monoclinic HfO2 (space group P21/c), Lu on Hf's site next to Sr on Hf's site by r2SCAN meta-GGA (remark: the host may rearrange around Lu_Hf–Sr_Hf(0); the host may rearrange around Sr_Hf(+1)) => binding energy of the complex (energy released on pairing) for (Lu(Hf)–Sr(Hf)) (q = 0) from Lu(Hf) (q = -1) + Sr(Hf) (q = +1) 0.79 eV